First-principles data

When substitutional technetium on the silicon site in beta-trisilicon tetranitride (lowest-energy configuration for each charge state) is calculated with DFT-HSE06 (remark: not checked against measurements), the transition level ε(1+/0) measured from the VBM is 1.68 eV, the pressure coefficient of ε(+1/0) − E_V is 6 meV/GPa and the d[E_C − ε(+1/0)]/dP is 8 meV/GPa.

We ran DD-r²SCAN on substitutional nitrogen on the oxygen site in monoclinic hafnium(IV) oxide (P2₁/c) (oxygen site having 3 hafnium neighbours, mean distance 2.08 Å, excess of spin-up over spin-down worth 1 μB at charge 0 and 0 μB at charge -1, charge -1 relaxed to a metastable form) (remark: one charge is never the lowest (negative U)) and found that its acceptor ionization energy (0/1-) is 2.70 eV and its transition level ε(0/1-) measured down from the CBM is 3.88 eV.

We ran HISS on substitutional palladium on the silicon site in 4H-carborundum (h configuration on the Si sublattice, M(q = 0) = 2 μ_B, M(q = -1) = 3 μ_B) (remark: this method missed its lab check) and found that its acceptor ionization energy (0/1-) is 1.69 eV and its transition level ε(0/1-) measured down from the CBM is 1.99 eV.

When P_Te defect in a free-standing GaTe monolayer is calculated with r²SCAN+rVV10 (remark: such values missed their lab check), the transition level ε(1+/0) measured from the VBM is -0.14 eV, the donor ionization energy (1+/0) is 1.98 eV, the charge-state transition energy E(+1/0) on the absolute vacuum scale is -5.67 eV, the acceptor ionization energy (0/1-) is 0.74 eV, the transition level ε(0/1-) measured down from the CBM is 1.11 eV and the charge-state transition energy E(0/-1) on the absolute vacuum scale is -4.80 eV.